Relaxed structures from a DFT study of randomly placed Cu atoms on Co sites in CoSi2 (Fm-3m); 5.8 per 100 lattice sites, or 17% of the Co sites

They can include metastable forms, forms that only their symmetry keeps from distorting, and reference structures, such as a clean host or a free molecule. Many lattices were held, and may come from another functional. Learned potentials proposed many of the starting structures, and made any amorphous part.

A periodic cell (57 Co, 12 Cu and 138 Si atoms), relaxed in PBEsol with the lattice free:
207
Lattice="5.3679 -8.034 8.013 -10.6832 -8.0006 -2.6729 8.0194 -8.0231 -10.6515" pbc="T T T"
Si -1.266 -14.744 -12.047
Co 2.699 -13.373 -10.653
Cu -2.651 -13.345 -10.682
Cu 5.351 -10.683 -10.656
Co 0.013 -16.024 -10.65
Co 8.01 -8.024 -10.642
Si 1.295 -17.416 -9.377
Si 1.319 -14.656 -9.374
Si -1.327 -17.378 -9.333
Si -3.965 -14.713 -9.334
Si -1.278 -14.727 -9.315
Si 4.017 -14.644 -9.316
Si 3.988 -12.057 -9.283
Si -1.264 -11.983 -9.303
Si 1.35 -12.009 -9.33
Si 6.769 -9.377 -9.325
Si 3.929 -9.347 -9.34
Co 0.014 -18.695 -7.987
Co -2.686 -15.991 -7.974
Cu 2.688 -16.041 -7.982
Cu -5.347 -13.356 -8
Co 0.017 -13.369 -7.983
Co 5.355 -13.381 -8.001
Co -2.659 -10.703 -7.999
Co 2.697 -10.68 -8
Co 8.011 -10.692 -7.983
Cu 5.346 -8.02 -8.001
Si 1.353 -20.066 -6.679
Si 1.365 -17.458 -6.665
Si -1.361 -17.42 -6.705
Si -1.299 -14.689 -6.707
Si 1.376 -14.622 -6.656
Si -1.265 -11.966 -6.701
Si 1.377 -12 -6.657
Si 9.362 -12.041 -6.656
Si -3.998 -11.926 -6.668
Si -4.005 -9.313 -6.682
Si -1.331 -9.332 -6.678
Si 1.324 -9.346 -6.671
Si 3.909 -6.693 -6.673
Si 4.089 -17.416 -6.597
Si -3.994 -14.715 -6.649
Si 4.09 -14.67 -6.592
Si 6.72 -14.708 -6.638
Si 6.703 -12.066 -6.639
Si 4.022 -12.037 -6.649
Si -6.746 -11.947 -6.623
Si 3.975 -9.41 -6.617
Si 6.719 -9.422 -6.617
Co 2.691 -18.697 -5.326
Cu 0.034 -16.044 -5.327
Co 5.371 -16.038 -5.318
Co 2.689 -13.379 -5.325
Co 8.043 -13.38 -5.318
Cu -2.659 -13.342 -5.307
Co -5.324 -10.696 -5.335
Co 0.008 -10.684 -5.322
Co 5.352 -10.699 -5.322
Co -2.669 -8.009 -5.328
Co 2.686 -8.023 -5.319
Si -4.047 -9.286 -4.054
Si -1.294 -9.288 -4.063
Si 6.719 -20.064 -3.975
Si 1.335 -20.007 -4.049
Si 4.079 -19.996 -4.044
Si 4.055 -17.364 -3.965
Si 6.692 -17.378 -3.98
Si 9.339 -17.347 -4.03
Si 4.048 -14.703 -3.968
Si 6.714 -14.717 -3.978
Si 9.373 -14.704 -4.007
Si 12.051 -14.716 -4.008
Si 4.036 -12.061 -3.99
Si 6.7 -12.061 -4.003
Si 9.374 -12.061 -3.989
Si -6.7 -12 -3.979
Si -4.085 -11.994 -3.966
Si -1.236 -11.995 -3.991
Si 1.383 -12.01 -4.007
Si 1.347 -9.353 -3.994
Si 3.97 -9.419 -4.029
Si 6.711 -9.433 -4.015
Si -9.334 -9.338 -3.999
Si -6.695 -9.335 -4.01
Si -1.339 -6.659 -4.004
Si 1.3 -6.679 -3.995
Si 3.911 -6.691 -3.973
Si -4.01 -6.644 -4.018
Si 1.317 -4.004 -3.974
Si -1.317 -17.432 -3.948
Si 1.408 -17.402 -3.931
Si -4.007 -14.695 -3.897
Si -1.293 -14.712 -3.914
Si 1.421 -14.655 -3.927
Co 5.371 -18.729 -2.652
Co -2.649 -16.039 -2.682
Co 2.69 -16.038 -2.65
Co -5.328 -13.357 -2.663
Co 0.005 -13.354 -2.667
Co -8.013 -10.677 -2.67
Cu -2.661 -10.678 -2.652
Co -5.331 -8.009 -2.676
Co 2.68 -5.351 -2.668
Co -2.666 -5.326 -2.65
Co 0.035 -18.727 -2.646
Co 8.047 -16.056 -2.649
Co 5.377 -13.37 -2.644
Co 10.713 -13.388 -2.639
Co 2.702 -10.695 -2.637
Co 8.028 -10.697 -2.65
Co -0.01 -8.026 -2.643
Cu 5.336 -8.035 -2.636
Si 9.315 -14.67 -1.372
Si 12.052 -14.708 -1.407
Si 1.397 -12.078 -1.359
Si 4.002 -12.096 -1.356
Si 6.748 -12.104 -1.353
Si -6.697 -9.345 -1.352
Si -4.101 -9.341 -1.352
Si -1.287 -9.329 -1.353
Si 1.389 -9.312 -1.364
Si -6.678 -6.666 -1.363
Si -4.036 -6.637 -1.391
Si -1.3 -6.619 -1.369
Si -4.048 -4.017 -1.373
Si -1.281 -4.027 -1.364
Si 1.376 -19.968 -1.331
Si -1.299 -17.36 -1.305
Si 1.37 -17.353 -1.298
Si 4.032 -17.366 -1.321
Si 6.686 -17.387 -1.314
Si -3.988 -14.698 -1.295
Si -1.315 -14.723 -1.291
Si 1.353 -14.705 -1.307
Si 4.035 -14.719 -1.312
Si 6.686 -14.727 -1.321
Si -4.051 -12.075 -1.268
Si -1.319 -12.111 -1.312
Si -6.694 -12.008 -1.329
Si 9.372 -12.046 -1.335
Si -9.327 -9.353 -1.346
Si 3.964 -9.377 -1.292
Si 6.758 -9.393 -1.311
Si 1.344 -6.67 -1.319
Si 3.947 -6.626 -1.262
Si 1.343 -4 -1.332
Co 0.022 -16.033 0.017
Co 5.365 -16.044 0.015
Co 2.687 -13.36 0.016
Co 8.046 -13.379 0.03
Co -2.649 -13.348 0.007
Co -5.325 -10.672 -0.001
Cu 0.021 -10.7 0.013
Cu 5.374 -10.714 0.029
Cu -2.665 -8.029 0.006
Co 2.692 -8.031 0.016
Co 0.004 -5.344 0.003
Si 4.022 -14.711 1.343
Si -6.664 -12.037 1.334
Si 9.322 -11.985 1.323
Si 1.364 -6.663 1.34
Si 1.358 -4.015 1.347
Si -1.31 -17.359 1.36
Si -3.979 -14.706 1.351
Si -1.32 -14.706 1.353
Si 1.359 -14.711 1.354
Si 6.674 -14.73 1.36
Si -1.356 -12.086 1.405
Si 1.382 -12.077 1.391
Si 4.002 -12.084 1.391
Si 6.732 -12.088 1.403
Si -4.008 -12.045 1.351
Si -4.007 -9.436 1.357
Si -1.302 -9.358 1.424
Si 1.399 -9.325 1.387
Si 3.999 -9.322 1.4
Si 6.747 -9.328 1.413
Si -1.259 -6.65 1.38
Si 4.027 -6.68 1.375
Si -1.288 -4.046 1.37
Co -2.645 -16.032 2.681
Co -5.324 -13.363 2.665
Co 0.018 -13.359 2.68
Co 5.364 -13.37 2.682
Co -2.647 -10.677 2.664
Co 2.691 -10.703 2.666
Co 8.032 -10.7 2.688
Co 0.02 -8.026 2.661
Co 5.368 -8.034 2.68
Co 2.684 -5.349 2.68
Si -3.992 -14.7 3.986
Si -1.312 -14.702 4.011
Si -3.982 -12.042 3.99
Si -1.319 -12.026 4.022
Si 1.365 -12.032 4.017
Si 4.027 -12.025 4.013
Si -1.29 -9.361 4.038
Si 1.356 -9.357 4.004
Si 4.037 -9.37 4.014
Si 6.696 -9.362 4.035
Si 1.365 -6.695 4.007
Si 4.017 -6.691 4.004
Co -2.658 -13.363 5.34
Co 0.028 -10.699 5.347
Co 2.692 -8.039 5.342
Co 5.363 -10.699 5.354
Si 4.072 -9.319 6.622

A periodic cell (57 Co, 12 Cu and 138 Si atoms), relaxed in PBEsol with the lattice free:
207
Lattice="8.0148 8.0253 -5.3515 -10.6625 8.0019 -2.675 0.0037 7.9947 13.3386" pbc="T T T"
Si -4.024 14.637 -6.646
Si -1.285 14.658 -6.624
Co 0.005 10.691 -5.371
Co -2.655 13.345 -5.363
Cu 8.013 8.028 -5.344
Si 1.337 12.022 -4.05
Si 3.991 6.667 -4.006
Si -3.976 9.349 -4.013
Si 3.957 9.308 -3.975
Si -6.595 9.387 -3.977
Si -1.32 9.357 -4.041
Si 1.325 9.36 -4.029
Si -6.654 12.024 -4.01
Si -3.986 12.019 -4.011
Si -1.329 12.017 -4.023
Si 3.972 12.055 -3.975
Si -3.99 14.676 -4.002
Si -1.321 14.678 -4.013
Si 1.33 14.685 -4.023
Si 6.672 9.352 -3.935
Co 2.678 5.343 -2.677
Co -5.322 8.007 -2.679
Co 0.004 8.029 -2.669
Co 5.352 8.019 -2.697
Co -7.989 10.663 -2.686
Co -2.658 10.685 -2.676
Co 2.685 10.692 -2.689
Co 0.012 13.342 -2.684
Co -5.325 13.351 -2.689
Co -2.652 16.013 -2.687
Si -4.032 4.032 -1.393
Si -1.294 4.039 -1.385
Si 1.359 4.028 -1.351
Si -4.038 6.638 -1.395
Si -1.283 6.635 -1.416
Si 1.354 6.667 -1.368
Si 4.02 6.681 -1.356
Si 1.411 9.311 -1.418
Si -4.049 9.398 -1.4
Si -1.33 9.362 -1.442
Si -6.651 12.012 -1.358
Si -1.371 12.073 -1.412
Si 1.388 12.061 -1.415
Si -3.982 14.679 -1.358
Si -1.325 14.699 -1.36
Si 1.324 14.707 -1.387
Si -1.32 17.342 -1.36
Si -6.657 6.669 -1.332
Si -6.663 9.336 -1.325
Si 4.031 9.342 -1.34
Si 6.687 9.329 -1.329
Si -9.268 9.37 -1.292
Si -4.01 12.034 -1.345
Si 4.012 12.008 -1.341
Si -3.975 17.334 -1.347
Cu -2.675 2.669 0.006
Co -5.31 5.332 -0.009
Co -0.004 5.342 -0.01
Co -7.998 7.993 -0.004
Cu -2.667 8.013 -0.03
Co 2.67 8.014 -0.012
Co -5.329 10.677 -0.018
Cu 0.017 10.682 -0.021
Co 5.357 10.692 -0.016
Co -2.646 13.348 -0.012
Co 2.66 13.354 -0.001
Co -5.317 16.011 -0.016
Co 0.018 16.023 -0.008
Co -2.646 18.702 -0.023
Si 1.408 6.608 1.247
Si 1.353 3.994 1.312
Si -4.053 6.643 1.345
Si -1.34 6.599 1.292
Si 4.029 6.67 1.311
Si -9.337 9.31 1.346
Si -6.681 9.34 1.318
Si 1.433 9.334 1.308
Si 4.049 9.339 1.304
Si -4.069 9.387 1.343
Si -1.354 9.358 1.326
Si -9.279 11.924 1.267
Si -6.652 11.988 1.327
Si -4.012 12.022 1.31
Si -1.399 12.047 1.318
Si 1.414 12.015 1.325
Si 4.024 11.991 1.328
Si -6.576 14.621 1.263
Si 4.002 14.606 1.326
Si -3.987 14.679 1.322
Si -1.375 14.742 1.271
Si 1.331 14.71 1.254
Si -3.966 17.352 1.298
Si -1.332 17.372 1.31
Si 1.3 17.419 1.268
Si -1.305 20.017 1.316
Si -1.294 4.024 1.353
Si 6.642 11.961 1.369
Co -0.001 2.657 2.649
Co -2.632 10.662 2.64
Co 2.668 5.339 2.665
Co -2.657 5.351 2.67
Co -5.326 8.009 2.656
Cu 0.005 7.993 2.666
Co -8.007 10.673 2.661
Co 2.663 10.673 2.659
Co -5.321 13.337 2.656
Cu 0.01 13.357 2.66
Co 5.346 13.365 2.651
Co -2.65 16.019 2.658
Cu 2.687 16.026 2.659
Co -5.317 18.678 2.654
Co 0.023 18.691 2.657
Co -2.642 21.36 2.666
Si -4.049 9.386 3.941
Si 4.079 9.391 3.942
Si -4.019 17.305 3.949
Si -1.284 17.328 3.937
Si -4.022 20.041 3.943
Si -1.365 3.923 3.966
Si -4.079 6.623 3.962
Si -1.38 6.626 3.986
Si 1.403 6.625 3.965
Si -6.688 9.337 3.984
Si -1.348 9.407 4.023
Si 1.363 9.408 4.002
Si -9.276 11.943 4.05
Si -6.643 11.988 3.986
Si -4.002 12.013 3.992
Si -1.363 11.996 4.045
Si 4.028 12.015 3.994
Si 6.683 12.019 4.001
Si -6.597 14.625 4.022
Si -3.989 14.67 3.985
Si -1.382 14.714 4.039
Si 6.691 14.691 4.005
Si -6.619 17.395 4.019
Si 1.323 17.415 4.033
Si -1.275 20.038 3.955
Si 1.385 11.992 4.055
Si 4.067 14.649 4.06
Si 1.354 14.684 4.069
Cu 0.012 5.324 5.33
Cu -2.682 7.998 5.347
Cu 2.696 8.004 5.321
Co -5.318 10.655 5.33
Co 0.01 10.662 5.322
Co -7.983 13.341 5.327
Co -2.654 13.339 5.322
Co 2.676 13.353 5.321
Co -5.336 16.018 5.324
Co 0.018 16.015 5.3
Co 5.351 16.028 5.337
Cu -2.653 18.678 5.32
Co 2.687 18.692 5.321
Co 0.007 21.371 5.311
Si -9.356 14.623 6.645
Si -6.606 14.631 6.629
Si 6.627 14.643 6.636
Si 3.958 17.317 6.64
Si -6.624 17.391 6.642
Si 1.37 6.655 6.732
Si -4.007 9.426 6.68
Si -1.289 9.391 6.719
Si 1.329 9.397 6.706
Si -6.654 12.002 6.666
Si -3.991 12.033 6.66
Si -1.328 12.024 6.686
Si 1.345 12.029 6.681
Si 3.997 12.027 6.67
Si -3.978 14.666 6.66
Si -1.313 14.669 6.664
Si 1.337 14.684 6.691
Si 3.999 14.669 6.68
Si -4.014 17.303 6.687
Si -1.277 17.302 6.688
Si 1.35 17.351 6.658
Si -4.028 20.034 6.7
Si -1.276 20.047 6.677
Si 1.348 20.029 6.65
Si -1.327 6.654 6.757
Co 0.023 7.992 7.981
Co -2.667 10.66 8
Co 2.678 10.674 8.004
Co -5.328 13.345 7.993
Co 0.01 13.343 8.002
Co 5.356 13.34 7.994
Cu -7.982 16.003 7.999
Co -2.651 16.017 7.978
Co 2.68 16.017 7.997
Co -5.313 18.673 7.989
Si -1.326 9.329 9.333
Si 1.309 9.38 9.297
Si -6.642 12.011 9.33
Si -3.993 12.019 9.321
Si -1.317 12.003 9.318
Si 1.337 12.02 9.344
Si 4.004 12.021 9.33
Si -9.321 14.609 9.333
Si -3.965 14.672 9.303
Si -1.323 14.68 9.315
Si 1.345 14.68 9.326
Si -3.956 9.38 9.385
Si -6.601 14.628 9.379
Co 0.009 10.647 10.683
Co -2.654 13.333 10.663
Si -1.341 9.334 11.94
Si 1.353 9.405 12.015

A periodic cell (57 Co, 12 Cu and 138 Si atoms), relaxed in PBEsol with the lattice free:
207
Lattice="10.6743 -2.6578 8.0087 2.6827 13.3563 0.0039 -5.3428 2.6707 13.3598" pbc="T T T"
Si 1.361 6.701 1.346
Si 1.373 9.344 1.337
Si 1.36 1.307 1.368
Si 1.348 4.092 1.356
Si 4.064 11.953 1.376
Co 2.652 0.015 2.652
Cu 0 2.673 2.682
Co 2.674 5.338 2.681
Co 5.353 8.016 2.681
Co 2.692 10.686 2.668
Si 4.011 1.338 4.013
Si 4.027 4.007 4.025
Si 1.353 6.699 4
Si 4.016 6.685 4.007
Si 6.684 6.682 3.994
Si 4.023 9.349 4.012
Si 1.371 9.35 3.996
Si 6.683 9.363 4.006
Si 1.373 11.996 4.027
Si 4.024 12.01 4.019
Si 6.677 12.031 4.009
Si -1.37 1.282 4.059
Si 1.378 1.29 4.072
Si 1.385 4.053 4.066
Co 5.332 0.007 5.335
Co 2.666 2.669 5.335
Co 8.011 2.685 5.338
Co 0.009 5.345 5.344
Co 5.35 5.353 5.344
Co 2.684 8.02 5.349
Co 8.013 8.025 5.339
Co 5.347 10.689 5.346
Co 2.684 13.358 5.345
Co 0.014 10.675 5.36
Si 6.627 3.966 6.61
Si 9.39 3.962 6.645
Si -1.349 6.633 6.638
Si 1.39 6.637 6.625
Si 6.641 6.731 6.603
Si 9.389 6.742 6.615
Si 1.402 9.391 6.63
Si 6.651 -1.325 6.666
Si -1.335 1.329 6.683
Si 1.33 1.342 6.678
Si 3.999 1.335 6.671
Si 6.668 1.325 6.664
Si 9.324 1.342 6.678
Si -1.319 3.994 6.687
Si 1.336 3.989 6.693
Si 3.986 4.016 6.65
Si 4.017 6.68 6.667
Si 4.032 9.35 6.671
Si 6.683 9.369 6.652
Si 9.331 9.383 6.652
Si 1.346 12.038 6.668
Si 4.015 12.019 6.661
Si 6.68 12.034 6.657
Co 2.66 0.002 8.015
Co 8.015 -0.001 8.015
Co -0.008 2.668 8.024
Co 5.338 2.686 7.997
Co 10.686 2.666 8.023
Co 2.663 5.349 8.016
Cu 8.026 5.347 7.991
Cu 0.009 8.007 7.998
Co 5.369 8.004 8.044
Co 10.681 8.033 8.004
Co 2.672 10.688 8.037
Co 8.01 10.697 8.02
Cu 13.35 10.695 8.009
Co 0.007 13.355 8.037
Si 6.66 -1.318 9.345
Si 9.262 -1.332 9.348
Si 4.009 1.346 9.324
Si 6.654 1.318 9.324
Si -1.386 1.394 9.309
Si 1.374 1.39 9.304
Si 9.287 1.381 9.31
Si 6.678 3.927 9.308
Si -1.345 4.009 9.34
Si 1.312 4.012 9.348
Si 3.945 3.961 9.281
Si 3.949 6.708 9.302
Si 6.671 6.694 9.313
Si 9.44 6.699 9.327
Si 1.383 9.345 9.346
Si 3.988 9.317 9.313
Si 6.685 9.388 9.274
Si 9.4 9.416 9.297
Si 1.331 12.035 9.288
Si 4.02 12.035 9.272
Si -1.395 12.084 9.319
Si 6.732 12.085 9.3
Si 9.405 3.975 9.383
Si -1.366 6.628 9.373
Si 1.358 6.626 9.391
Si -1.387 9.346 9.351
Si 11.998 9.302 9.385
Co 5.328 0.009 10.688
Co -2.67 2.67 10.701
Co 2.669 2.676 10.686
Co 7.997 2.689 10.675
Cu 5.342 5.334 10.674
Co -0.011 5.352 10.694
Co 10.668 5.37 10.676
Co -2.654 8.02 10.682
Co 2.661 8.026 10.68
Cu 8.027 8.033 10.684
Cu -0.003 10.689 10.694
Cu 5.349 10.704 10.688
Co 10.701 10.684 10.682
Cu 2.684 13.364 10.69
Si -4.008 4.001 11.946
Si 3.967 1.3 11.983
Si 6.708 1.288 11.973
Si -1.29 3.981 11.987
Si 1.326 4.025 12.031
Si 3.931 4.002 12.009
Si 6.746 3.995 12.024
Si 9.368 4.023 12.017
Si -1.298 6.713 12.003
Si 1.334 6.667 12.043
Si 3.958 6.724 12.043
Si 9.364 12.025 12.02
Si -1.302 14.653 11.986
Si -1.363 1.377 12.072
Si 1.353 1.402 12.069
Si 9.318 1.394 12.058
Si 6.678 6.691 12.082
Si 9.409 6.652 12.073
Si -1.377 9.321 12.09
Si 1.359 9.3 12.088
Si 3.965 9.327 12.061
Si 6.685 9.376 12.1
Si 9.423 9.401 12.07
Si 1.327 12.028 12.098
Si 4.022 12.03 12.109
Si -1.389 12.051 12.072
Si 6.733 12.071 12.074
Co 8.02 0.012 13.339
Co 5.347 8.024 13.34
Co 2.668 10.702 13.344
Co 8.024 10.685 13.346
Co 0.009 13.354 13.35
Co -0.008 2.682 13.362
Cu 5.336 2.665 13.362
Cu -2.673 5.345 13.367
Co 2.705 5.342 13.36
Co 7.988 5.356 13.36
Co -0.007 8.01 13.367
Co -2.661 10.685 13.366
Co 5.339 13.366 13.352
Si 1.321 1.341 14.717
Si 3.945 1.29 14.729
Si 6.727 1.281 14.724
Si -1.276 3.971 14.744
Si 1.329 4.015 14.695
Si 3.94 4.006 14.715
Si 6.717 4.021 14.705
Si 1.344 6.678 14.7
Si 3.969 6.748 14.668
Si 6.696 6.748 14.689
Si 9.312 6.734 14.657
Si -1.326 9.361 14.725
Si 1.337 9.362 14.708
Si 4.004 9.377 14.704
Si 6.68 9.377 14.719
Si 9.353 9.37 14.703
Si -1.316 12.005 14.713
Si 1.344 12.022 14.729
Si 4.002 12.039 14.723
Si 6.681 12.015 14.704
Si 9.357 12.02 14.685
Si 1.351 14.684 14.714
Si -1.285 6.725 14.75
Co 5.335 0.017 16.005
Co 2.678 2.682 16.031
Co 7.996 2.695 16.013
Co -0.002 5.346 16.023
Cu 5.328 5.361 16.047
Co 2.675 8.025 16.022
Co 8.012 8.021 16.047
Co 5.339 10.696 16.023
Co 2.672 13.369 16.042
Si 6.666 1.335 17.344
Si 1.321 6.689 17.346
Si 3.999 9.38 17.35
Si 6.669 12.038 17.345
Si 1.324 1.348 17.363
Si 3.998 1.327 17.361
Si 1.319 4.01 17.366
Si 3.951 3.972 17.42
Si 6.699 3.98 17.404
Si 3.945 6.738 17.398
Si 6.686 6.741 17.415
Si 6.651 9.379 17.375
Si 4.006 12.032 17.365
Si 9.328 12.049 17.354
Co 5.344 2.68 18.706
Co 5.324 8.016 18.705
Co 8.003 10.708 18.709
Co 5.343 13.368 18.697
Si 3.936 1.381 19.974
Si 6.635 4.076 19.994
Si 6.668 9.351 20.035
Si 6.624 11.996 19.986
Si 6.671 6.702 20.054
